Simulation summary

r²SCAN+rVV10 predicts that the reaction Si-O + H2O → Si-OH + H-O of one molecule with one Si-O bond in borosilicate glass (BSG) with 4 B atoms per 15 Si atoms (Si30B8O72 cell) (at the TS for cleavage of one typical Si–O bond (length 1.63 Å, Si–O–Si angle 124°, Si center bound to 4 O, departing O to 2 Si)) (remark: the glass is a bond-switching model; a higher saddle may lie on the way) has an imaginary wavenumber with the rest of the glass held still of 350 cm-1, a distance from the attacked Si to the leaving O of 1.84 Å, a distance from the attacked Si to the molecule's O of 1.80 Å, a distance from the molecule's O to the transferred H of 1.44 Å and a distance from the leaving O to the transferred H of 1.07 Å. B3LYP-D4/C-PCM with no outer waters gives the aqueous species Cu(C2H6O7P2)(H2O)⁻ (distorted T-shaped, singlet, ligand bound by 2 phosphoryl O, protonated at alcohol O and phosphoryl O ×2; ligand, in any protonation state: 1-hydroxyethane-1,1-diphosphonate) a shortest bond length from Cu to the ligand's phosphoryl O of 1.923 Å, a longest bond length from Cu to the ligand's phosphoryl O of 2.261 Å and a bond length from Cu to water of 1.979 Å. LAK on r²SCAN geometries predicts that an H atom (neighbours Ga at 1.60 Å (which has 3 O), Zn at 2.22 Å (4 O); nearest O at 2.63 and 2.79 Å) at an O vacancy holding one H (charge +1; as H on metal; the missing O was bonded to 1 Ga and 3 Zn; nearest metals Ga at 1.7 Å, Zn at 2.1 Å, Zn at 2.4 Å, Zn at 2.8 Å and Zn at 3.3 Å) in amorphous In-Ga-Zn oxide (In:Ga:Zn = 1:3:6) (remark: such values missed their lab check, which had only other elements; a learned potential made the glass) has a quadrupole coupling C_Q of ²H of 0.066 MHz and a field-gradient asymmetry η of 0.09. r²SCAN-D4//ωB97X-D3(BJ) predicts that the gas-phase DI channel e⁻ + NbF2Cl → 2e⁻ + NbFCl⁺ + F (remark: not checked against measurements) has a thermochemical threshold energy at 0 K of 14.09 eV. harmonic transition-state theory on optB88-vdW//rev-vdW-DF2 gives the step in which adsorbed IrF6 and adsorbed B react to give adsorbed IrF5 and adsorbed BF on Ir(211) (remark: the same calculation in rev-vdW-DF2 missed its lab check on barriers) a log10 of the forward rate constant in s⁻¹ (200 °C, per site at unit coverages) of 3.8, a log10 of the forward rate constant in s⁻¹ (300 °C, per site at unit coverages) of 5.3, a log10 of the forward rate constant in s⁻¹ (400 °C, per site at unit coverages) of 6.4 and a log10 of the backward rate constant in s⁻¹ (300 °C, per site at unit coverages) of -16.8. ωB97X-D3(BJ) predicts that the homogeneous gas reaction TiI4 + SiH2 → Ti(SiH2I)I3 (bond insertion) has a Hirshfeld charge on the Ti in the product of 0.17 e and a Hirshfeld charge on the Si in the product of 0.12 e. HSE06-D3(BJ)//r²SCAN+rVV10 predicts that the reaction [C4H7O2]* + MoCl5 → Cl* + [C4H7O2]MoCl4* at a full inhibitor layer of butanoic acid (bound by nPrCOOH + OH* → C4H7O2* + H2O; 4.5 per nm²), less one molecule per cell, on a-Al2O3 (7.2 OH/nm²) (in-plane cell area 1.11 nm²) (remark: not checked against measurements; an unconfirmed saddle; its electronic state is in doubt; one patch of a glass that a learned potential made; the reference layer relaxed to a lower form; the slab has a lower form) has a transition-state energy (relative to the separated reactants) of 0.74 eV and an activation barrier (from the adsorbed state) of 2.22 eV. HSE gives a N_O center in tetragonal O4SiZr (space group I4_1/amd, no. 141) (charge 0, spin 1/2, about Cs symmetry, nucleus: Zr with 7 O at 2.13 to 2.33 Å and 1 N at 2.28 Å, 2.28 Å from the atom with the most spin) (remark: the isotropic part lacks core polarization) an axial ⁹¹Zr hyperfine coupling b (A∥ = a + 2b) of 0.46 MHz. scalar-relativistic r²SCAN predicts that an isolated system of one neutral beryllium atom and one neutral lanthanum atom (lowest electronic state found, relative to the separated-atom limit) (remark: not checked against measurements; r2SCAN's free La atom has a configuration that isn't the lowest in CCSD(T)) has an interaction energy (0.7 Å apart) of 180.5 eV, an interaction energy (0.8 Å apart) of 116.1 eV, an interaction energy (0.9 Å apart) of 77.46 eV, an interaction energy (1 Å apart) of 52.29 eV, an interaction energy (1.1 Å apart) of 35.04 eV and an interaction energy (1.2 Å apart) of 23.19 eV. rev-vdW-DF2 predicts that the step in which adsorbed SiH4 and adsorbed I react to give adsorbed SiH3 and adsorbed HI on Mo(110) (remark: not checked against measurements) has a reaction energy (each species adsorbed separately) of 2.08 eV. r²SCAN+rVV10 predicts that Cl substituting for Co at the coincidence interface of Si-terminated CoSi2(111) with two sheets of graphene (interfacial area of 1.10 nm² per solute, 3:7 surface-cell matching, rotated 10.9°, strains of 0.1% and 0.1% applied to the graphene) (remark: the same calculation in r2SCAN missed its lab check; an idealized interface, with no sites tried inside the graphene) has a Rice-Wang change in the work of separation per solute atom (negative if embrittling) (solute on the graphene fracture surface) of 1.89 eV and a change in the work of separation per area (solute on the graphene fracture surface) of 0.28 J/m². transition-state theory on r²SCAN+rVV10 gives the reaction Si-H* + Hacac → Si-acac* + H2 (Hacac = acetylacetone (enol)) on Si(100)-(2×1), with one H on each dimer atom (1.18 nm² cell, gas at 10 Pa) (remark: this method missed its lab check on sticking probabilities; a higher saddle may lie on the way) a Arrhenius activation energy of the reaction from the adsorbed state (250 °C) of 1.18 eV, a log10 of the prefactor of the reaction from the adsorbed state in s⁻¹ (250 °C) of 12.4, a log10 of the rate constant of the reaction from the adsorbed state in s⁻¹ (250 °C) of 1.0, a log10 of the reverse rate constant in s⁻¹ (250 °C) of -2.5 and a log10 of the reaction probability per collision (250 °C) of -13.3. PBEsol ΔSCF on r²SCAN+rVV10 geometries gives an S atom (in a molecule with no bond to the surface; bonded to H and C; accepting 2 H bonds from O) of intact adsorbed BuSH on a-SiO2 (4.1 OH/nm²) (surface concentration Γ = 0.69 nm⁻²) (remark: its lab check passed, but had no case like this; one small patch, and a learned potential made the glass; the surface is metastable, as it has a lower form) a core-level S 2p3/2 binding energy (from the vacuum level of the adsorbate-free surface, calibrated to one measured line) of 169.58 eV. GGA-PBEsol predicts that interfacial Bi at coincident Cu(111)/Ru(0001) (A = 0.72 nm² per solute, coincidence lattice of 13:12 surface meshes, azimuthal rotation 16.1°, Ru strained by -2.7% and -2.7%) (remark: not checked against measurements; an idealized interface, with no sites tried inside the Ru) has a segregation energy from a substitutional site in bulk Cu (negative if bound) (most stable site) of -0.40 eV. LDA + Kubo-Greenwood on PBEsol geometries gives site-exchange disorder in orthorhombic Al2Ti (space group Cmmm, no. 65) (S_LRO = 0.74, versus 1 for the ordered crystal and 0 for random site occupancy, static ions, orientational average) (remark: not checked against measurements; run without spin, though such a defect may be magnetic) a residual resistivity of 145 μΩ cm. r²SCAN+rVV10 gives the reaction [C2H5O]* + Ru(EtCp)2 → EtCp* + [C2H5O]Ru(EtCp) (Ru(EtCp)2 = bis(ethylcyclopentadienyl)ruthenium) at a full inhibitor layer of ethanol (bound by EtOH → C2H5O* + ½ H2; 6.7 per nm²), less one molecule per cell, on bare (100) face of TiN (in-plane cell area 1.78 nm²) (remark: not checked against measurements; a lower path may exist; from a constrained structure, not a true saddle; its electronic state is in doubt) an activation barrier (from the adsorbed state) of 5.89 eV. HSE gives a Ge_Ti center in anatase (O2Ti) (charge +1, spin 1/2, about Cs symmetry, nucleus: O with 3 Ti at 1.92 to 2.00 Å, 2.72 Å from the atom with the most spin, mean of 2 alike) a net p spin on the atom (in its PAW sphere) of 0.034 electrons. ωB97X-D3(BJ) gives gaseous InH(NMe2)⁻ (singlet, anion of: (dimethylamido)hydridoindium) a In-H distance (center to ligand) of 1.893 Å, a In-N distance of 2.150 Å and a H-In-N angle of 92 degrees. PBEsol on r²SCAN geometries predicts that Co_i diffusion in tetragonal Si2W (space group I4/mmm, no. 139) (remark: not checked against measurements) has a migration barrier (along [001]) of 3.89 eV and a upper bound on the migration barrier (in all three dimensions) of 3.89 eV. ωB97X-D3(BJ) gives gaseous AlMe(NMe3)⁺ (doublet, cation of: methyl(trimethylamine)aluminium) a Hirshfeld charge on the Al atom of 0.56 e, a Hirshfeld charge on the methyl ligand of -0.07 e, a Hirshfeld charge on the trimethylamine ligand of 0.51 e, a Hirshfeld spin population on the Al atom of 0.75, a Hirshfeld spin population on the methyl ligand of 0.14 and a Hirshfeld spin population on the trimethylamine ligand of 0.1. r²SCAN gives the 14 O atoms (those within 4 Å of the defect) at an O vacancy holding one H (charge -1; as H on metal; the missing O was bonded to 3 Ga; nearest metals Ga at 2.1 Å, Ga at 2.2 Å, Ga at 2.3 Å, Ga at 3.1 Å and Ga at 3.7 Å) in non-crystalline In-Ga oxide of metal composition In:Ga = 1:5 (remark: not checked against measurements; a learned potential made the glass; metals trap two of the electrons, and in HSE06 such forms are almost never as stable as charge +1; includes a lasting rearrangement of the glass; without the cell's charged background, about 0.2 eV higher per unit of positive charge) a mean initial-state O 1s binding-energy shift (relative to the same atoms without the defect) of -0.05 eV. r²SCAN with semicore states gives an In atom (bonded to 5 O at 2.07 to 2.34 Å) in In-Ga-Zn oxide (amorphous, 3:1:2 metal atomic ratio) (defect-free quenched configuration #3) (remark: such values missed their lab check, which had only other elements; a learned potential made the glass) a quadrupole coupling C_Q of ¹¹⁵In of -151 MHz. PBE0-D3(BJ)/SMD//B3LYP-D4 predicts that the aqueous cleavage of the Si-O bond of Si(OH)2F-OSi(OH)3 (a cluster model of SiO2) by acetic acid (3 further explicit waters, etchant at 1 mol/L, associative path) (remark: this method missed its lab check) has a Gibbs energy of the product complex relative to the separated reactants (25 °C) of 37.6 kJ/mol. rev-vdW-DF2 predicts that the surface reaction CCHCHCO_ads → CCHCHC_ads + O_ads on single-crystal Ni(111) has a C-O distance in the transition state (breaking bond) of 1.85 Å, a magnitude of the transition state's imaginary frequency (rigid slab) of 504 cm-1, a net Bader charge on the adsorbate in the transition state of -1.29 e and a zero-point correction to the forward barrier of -0.06 eV. r²SCAN-D4/SMD//B3LYP-D4 predicts that the Ga-P hydrolysis step in acidic wet etching of GaP (modeled by the Ga(OH)2(H2O)-PH2 cluster) with aqueous H3O⁺ (6 additional explicit water molecules, 1 M etchant, hydrolysis) (remark: this method missed its lab check; the metal has fewer neighbors than in many solids, so may react far more easily than its film; the metal may hold too few waters; ωB97M-V's barriers on metals are below measured ones) has a Gibbs energy barrier at 25 °C (largest rise from the reactants or any minimum reached first) of 52.8 kJ/mol and a log10 of the Eyring rate per bond in s⁻¹ (25 °C, 1 mol/L of etchant) of 3.5. HSE06 on r²SCAN geometries gives SiGe (space group F-43m) doped with 8.7×10²⁰ cm⁻³ Bi occupying 3.7% of the Si sublattice (chemically ordered alloy, periodic neutral impurities, r2SCAN lattice of the undoped host, spin-orbit coupling neglected) (remark: not checked against measurements) a shift of the valence band edge on doping (aligned at the host's cores) of -0.018 eV, a spectral weight kept by the valence band edge of 98 %, a share of the valence band edge on Bi of 4.1 %, a shift of the conduction band edge on doping (aligned at the host's cores) of -0.098 eV, a spectral weight kept by the conduction band edge of 93 % and a share of the conduction band edge on Bi of 4.7 %. HISS + transition-state theory with a kT/h prefactor predicts that a Si dangling bond (back-bonded to two Ge and one O) near the HfO2/SiO2/Si0.75Ge0.25(001) interface with Si0.75Ge0.25 strained to Si (0.4 Å into the Si0.75Ge0.25 from interface 4, the lower (001) face of Si0.75Ge0.25 against SiO2, total charge 0, reaction: Si-H + H′2 → Si-H′ + HH′) (remark: one path at one site in one model; the reactants have a lower arrangement; the same calculation in HSE06 missed its lab check) has a log10 of the zero-point-corrected forward rate per second (at 125 °C) of -9.9 and a log10 of the zero-point-corrected forward rate per second (at 400 °C) of -0.4. r²SCAN+rVV10 gives the reaction Ru(tmm)(CO)3 → C7H5O3Ru* + H* (by C-H scission; Ru(tmm)(CO)3 = tricarbonyl(trimethylenemethane)ruthenium) at a full inhibitor layer of HCOOH (bound by HCOOH → CHO2* + ½ H2; 7.6 per nm²) on bare Ru(0001) (1.57 nm² cell) (remark: an unconfirmed saddle; the inhibitors move aside, over an unknown barrier) a Bader charge of the reacting C atom at the transition state of -0.23 e and a Bader charge of the reacting H atom at the transition state of -0.04 e. ωB97M-V//ωB97X-D3(BJ) predicts that the gas-phase dissociative ionization e⁻ + GeH3(NEt2) → GeH2(NEt2)⁺ + H + 2 e⁻ (remark: not checked against measurements) has a thermochemical threshold energy at 0 K of 9.62 eV. PBEsol on rescaled r²SCAN geometries predicts that an unsupported Ø 0.64 nm nanowire with [100] axial orientation, made of cubic Rh (space group Fm-3m, no. 225) (9 atoms per unit cell) (remark: not checked against measurements) has an excess energy over the bulk crystal (0 K) of 1.654 eV/atom and an excess energy per nominal surface area (0 K) of 3.14 J/m². r²SCAN gives copper at the Σ5 (310)[001] symmetric tilt grain boundary in fcc aluminum (one impurity atom per 1.01 nm²) (remark: this method missed its lab check) a segregation energy from a substitutional site in bulk Al (negative if bound) (most stable site) of -0.45 eV. GGA-PBEsol predicts that polar Pca2₁ ZrO2 containing Mg on 3.12% of cation sites together with compensating O-site vacancies on 1.56% of O sites ((001)-oriented film at -2% epitaxial strain, biaxial, one Zr31MgO63 special quasirandom structure, uniform switching in which polar layers become spacers and vice versa) (remark: not checked against measurements) has a switching barrier of 45.1 meV per formula unit, an energy of the reversed state relative to the start, with the dopants left in place of 25.2 meV per formula unit and a spontaneous polarization (half the charge switched along c) of 56.1 μC/cm².